DFT results

Al2GaB3N6 (P31m), (10-10) surface, 8.6 Å film by LDA → electron affinity (EA) 2.61 eV
Zn3HgCd2Se6 (Cm), Bi substitutional on Se (next to 1 Cd, 2 Hg and 1 Zn), 1 out of 18 by PET-OMat-S (machine-learned potential) → substitutional energy 1.90 eV
GaPd8Te2(010) surface (P-1), slab thickness = 12.0 Å by r2SCAN → WF 4.60 eV
Ga3PtFe2U3 (P-6) by LDA → theoretical band gap 0.00 eV
NbHf4C4N (R-3m), Ta substitutional on Hf (next to 6 C), 1 out of 16 by SG4 → DOS within ~0.4 eV of EF 0.241 states/eV per atom
K4HClBr2 (P2/m), Se substituting for Cl, 1 in 4 by AM05 → theoretical widest DOS gap near the Fermi level EF 3.744 eV, theoretical ε(lowest unoccupied) − ε(highest occupied) 0.000 eV
Ir2Si(010) surface (Pnma), slab thickness = 4.0 Å by r2SCAN → DOS within ~0.2 eV of EF 0.942 states/eV per atom
manganese metagermanate (C2/c), Sb substitutional on Ge, 1 out of 8 by B3LYP (remark: not the ground state; doubtful) → theoretical widest DOS gap near the Fermi level EF 1.771 eV
AuAg3S2(010) surface (Ibam), slab thickness = 19.0 Å by HSE12+SOC → theoretical lowest direct band-gap energy E_dir 2.574 eV
ordered Ge2.5Si1.5C(100) surface (Imm2), slab thickness = 5.4 Å by HSE06 → theoretical band gap 0.00 eV
Sn2Al3ZnCa3 (P31m), neutral Al vacancy, pure-element reservoirs, 27-atom supercell by r2SCAN (remark: doubtful: it includes the strain energy of another functional's geometry) → E_f 0.84 eV
CuAu3Mg (C2/c) by r2SCAN → a 4.743 Å, b 14.85 Å, c 4.749 Å